| Crystal | Case | Method | Remark | Thermochemical threshold E_th(0 K) [eV] |
|---|---|---|---|---|
| gas-phase dissociative ionization e⁻ + CuCp(py) → CuCp⁺ + pyridine + 2 e⁻ | py: pyridine | PBE0-D3(BJ)//ωB97X-D3(BJ) | not checked against measurements | 9.08 |
| the gas-phase ion-pair formation e⁻ + Hf(OH)2 → Hf(OH)⁺ + OH⁻ + e⁻ | - | B2GP-PLYP-D3(BJ)//ωB97X-D3(BJ) | not checked against measurements | 10.38 |